First-principles data

Mo5 Ta6 W1 in Immm, #71 by PET-OMAD-S (machine-learned potential) → mean atomic volume 16 Å^3/atom
Br1 H1 K2 O1 in P2_1/m, #11 by PBEsol → mean atomic volume 22 Å^3/atom
Ru3 Ti4 W1 in P4/mmm, #123 by r2SCAN+rVV10 → mean atomic volume 15 Å^3/atom
Cs2NaLiTeSe in I212121 by r2SCAN → mean atomic volume 35 Å^3/atom
Ga1 Pt4 Zn3 in I4/mmm, #139 by r2SCAN → mean atomic volume 14 Å^3/atom
Ba1 In1 P1 in Pnma, #62 by r2SCAN → mean atomic volume 30 Å^3/atom
Al3 Fe2 in I4/mmm, #139 by MACE-MPA-0 (machine-learned potential) → mean atomic volume 12 Å^3/atom
Co4 Ni1 Pd1 in P3m1, #156 by PET-OMat-S (machine-learned potential) → mean atomic volume 12 Å^3/atom
VMoPt4 in Pmmm by r2SCAN-L → mean atomic volume 15 Å^3/atom
Al1 O6 Ta1 Zr1 in P4_2nm, #102 by r2SCAN+D3(BJ)-ATM → mean atomic volume 11 Å^3/atom
In2 O1 Si1 in Fdd2, #43 by PBEsol → mean atomic volume 21 Å^3/atom
Ca1 Cs1 F2 H1 in P4/mmm, #123 by HISS → mean atomic volume 19 Å^3/atom